{"compound": "Mg₂TlIn", "space_group": "F4̄3m, cubic", "method": "rSCAN", "density of states within about 0.2 eV of the Fermi level [states/eV per atom]": 0.382}
{"compound": "CoNi₃Si₈", "space_group": "R3̄m, rhombohedral", "system": "+2% strain applied along the [100] axis", "method": "PBE", "density of states within about 0.4 eV of the Fermi level [states/eV per atom]": 0.209}
{"compound": "rutile titanium dioxide", "method": "PBEsol0", "theoretical smallest direct gap [eV]": 4.041, "lab value": "smallest direct gap = 3.2 eV (rutile)"}
{"compound": "CoNiSi₄", "space_group": "R3̄m, rhombohedral", "system": "-1% (101̄0) biaxial strain", "method": "PBEsol", "lattice constant a [Å]": 3.783, "lattice constant c [Å]": 36.70, "density [g/cm³]": 5.086, "mean distance to the nearest neighbour [Å]": 2.269, "shortest distance from Co to its first shell of neighbours [Å]": 2.232, "longest distance from Co to its first shell of neighbours [Å]": 2.322}
{"compound": "Pt₃CoNi₈", "space_group": "Pmmm, orthorhombic", "method": "PET-OMat-S (machine-learned potential)", "lowest optical phonon at the zone centre (negative if imaginary) [cm⁻¹]": 80.22}
{"compound": "Zr₄Co₂In₅", "space_group": "P2/m, monoclinic", "system": "-1.5% (001) biaxial strain", "method": "PBEsol", "volume [Å³/atom]": 19.3}
{"compound": "Y2Sc5N7", "space_group": "R-3m", "method": "PET-MAD-S 1.6 (machine-learned potential)", "remark": "without LO-TO splitting", "top optical phonon [cm-1]": 634}
{"compound": "RhIrO₄", "space_group": "Cmmm, orthorhombic", "method": "PBE", "lowest optical phonon at the zone centre (negative if imaginary) [cm⁻¹]": 121.0}
{"compound": "ordered MoSe₀.₅S₁.₅", "system": "ultrathin sheet, uniaxial strain of -2.4% parallel to the shortest primitive vector", "method": "GLLB-SC", "theoretical smallest direct gap [eV]": 2.476}
{"compound": "Li₄NbFe₃O₈", "space_group": "C2/m, monoclinic", "method": "r2SCAN", "net moment [μB/atom]": 0.24}
{"compound": "ordered Cd₀.₅Zn₀.₅Se₀.₅Te₀.₅", "space_group": "Pmm2, orthorhombic", "system": "+1% (001) biaxial strain", "method": "rev-vdW-DF2", "energy relative to the unstrained cell [meV/atom]": 1.295, "mean in-plane stress, positive in tension [GPa]": 0.477}
{"compound": "6H-silicon carbide", "space_group": "P6₃mc, hexagonal", "method": "Tersoff (force field)", "energy relative to the P3m1 structure [meV/atom]": 0.00}
{"compound": "PbSi₃CGe₃", "space_group": "Pmm2, orthorhombic", "method": "PBE", "remark": "doubtful: it includes the strain energy of another functional's geometry", "energy of formation [eV/atom]": 0.30}
{"compound": "W₃Ge₂Si₄", "space_group": "Cm, monoclinic", "system": "+0.75% (001) biaxial strain", "method": "PET-OMat-S (machine-learned potential)", "volume [Å³/atom]": 14.4}
{"compound": "K2Na3I5", "space_group": "I4/mmm", "method": "PBE", "hole mass (harmonic mean over directions) [m_e]": 1.176}
{"compound": "AuCl (gold(I) chloride)", "system": "ultrathin sheet, isotropic in-plane strain of +0.5%", "method": "WC", "hole mass (harmonic mean over directions) [m_e]": 0.543}